DFT results

Q: What does r²SCAN give for BaMg2NiGa (P4/mmm)?
A: The average partial charge on barium by Bader partitioning is 0.89 e, the average partial charge on magnesium by Bader partitioning is 1.19 e, the average partial charge on nickel by Bader partitioning is -2.73 e and the average partial charge on gallium by Bader partitioning is -0.55 e.

Q: What does r²SCAN give for Mo3Mn8Ru (P3m1)?
A: The average Bader volume of Mo is 16.0 Å^3, the average Bader volume of Mn is 11.6 Å^3 and the average Bader volume of Ru is 17.8 Å^3.